r2SCAN meta-GGA run on cubic Bi2ZnS4 [Fd-3m, #227] finished: binding energy of a hydrogen-like donor = 4.4 meV, orbital radius of a hydrogen-like donor = 69.7 Å, static permittivity that screens a point charge = 23.4
DFT (PBEsol) run on rhombohedral NaSr6O6F [R-3, #148] finished: binding energy of a hydrogen-like donor = 30.54 meV, orbital radius of a hydrogen-like donor = 14.8 Å, static permittivity that screens a point charge = 15.6
r2SCAN meta-GGA run on orthorhombic Pb3SnO5 [Pmc2_1, #26] finished: binding energy of a hydrogen-like donor = 23.7 meV, orbital radius of a hydrogen-like donor = 14.2 Å, static permittivity that screens a point charge = 21.7
r2SCAN meta-GGA run on orthorhombic ordered Zn2Ga0.5Al0.5AsSe2 [Pmm2, #25] finished: binding energy of a hydrogen-like donor = 15.3 meV, orbital radius of a hydrogen-like donor = 45.1 Å, static permittivity that screens a point charge = 10.4
r2SCAN meta-GGA run on tetragonal Ca3SiO5 [P4/ncc, #130] finished: binding energy of a hydrogen-like donor = 66.02 meV, orbital radius of a hydrogen-like donor = 8.5 Å, static permittivity that screens a point charge = 13.1
r2SCAN meta-GGA run on rhombohedral ordered Ga1.125Al0.875O3 [R3, #146] finished: binding energy of a hydrogen-like donor = 39.7 meV, orbital radius of a hydrogen-like donor = 14.9 Å, static permittivity that screens a point charge = 12.1
r2SCAN meta-GGA run on cubic La3Ga5O12 [Ia-3d, #230] finished: binding energy of a hydrogen-like donor = 33.7 meV, orbital radius of a hydrogen-like donor = 15.6 Å, static permittivity that screens a point charge = 13.5
r2SCAN meta-GGA run on tetragonal NaAlSi2C3 [P4_2/mmc, #131] finished: binding energy of a hydrogen-like donor = 48.1 meV, orbital radius of a hydrogen-like donor = 10.8 Å, static permittivity that screens a point charge = 13.6
r2SCAN+rVV10 run on orthorhombic MgIn2Se2S2 [Imma, #74] finished: binding energy of a hydrogen-like donor = 9.8 meV, orbital radius of a hydrogen-like donor = 54.2 Å, static permittivity that screens a point charge = 13.5
r2SCAN+rVV10 run on Ca3GeSe3S [R3m] finished: binding energy of a hydrogen-like donor = 2.7 meV, orbital radius of a hydrogen-like donor = 50.8 Å, static permittivity that screens a point charge = 58.4
r2SCAN+rVV10 run on trigonal Sr2CdS3 [P-3m1, #164] finished: binding energy of a hydrogen-like donor = 23.6 meV, orbital radius of a hydrogen-like donor = 21.0 Å, static permittivity that screens a point charge = 14.4
r2SCAN+rVV10 run on BaMgSe2 [Pnma] finished: binding energy of a hydrogen-like donor = 76.77 meV, orbital radius of a hydrogen-like donor = 8.9 Å, static permittivity that screens a point charge = 11.0